DFT results

With rev-vdW-DF2, we obtain for the band of the Si-O stretch of OH bonded to Si (the lower in wavenumber of 2 such; one mode per cell) at the reacting site after the step O-SiMe3* + SiH(NMe2)3 → O-SiH(NMe2)2* + SiMe3(NMe2) (earlier: SiMe3(NMe2) binds at O-H and loses NMe2 as HNMe2) on OH-terminated α-cristobalite SiO2(101) with 4.9 single Si-OH groups per nm² (cell covering 1.6 square nanometres) (remark: not checked against measurements; the product may have lower forms) an infrared intensity per cell for polarization perpendicular to the surface of 32 km/mol.
With r²SCAN+rVV10, we obtain for the band of the skeletal bend at CH bonded to two C (mixed with the C-C stretch of CH bonded to two C; 2 modes per cell) at the reacting site after the step Si-H* + SiPh(OMe)3 → Si-SiPh(OMe)2* + MeOH on hydrogen-terminated silicon (100)-(2×1) with one hydrogen atom at each end of every dimer (cell covering 1.2 square nanometres) (remark: not checked against measurements; the product may have lower forms) an infrared intensity per cell for polarization perpendicular to the surface of 0.1 km/mol.